MgSiF6 (space group No. 225)
functional: N12
remark: doubtful
direction-averaged hole mass mh (harmonic mean): 2.924 m₀

In3NiCo2 (space group No. 12)
functional: r2SCAN
ΔHf: 0.28 eV atom⁻¹